HSE run on substitutional N on an O site near the amorphous Al2O3/amorphous InGaZnO4 interface, 2.7 Å into the amorphous Al2O3 from interface 1 (remark: one site in one model; shallow levels aren't counted; includes a wider rearrangement of the stack; a more oxidized form may be more stable; its depth differs with its charge) finished: energetically favored charge state with the Fermi level at the top of the valence band of amorphous InGaZnO4 = 5 e, q at EF = E_CBM of amorphous InGaZnO4 = -1 e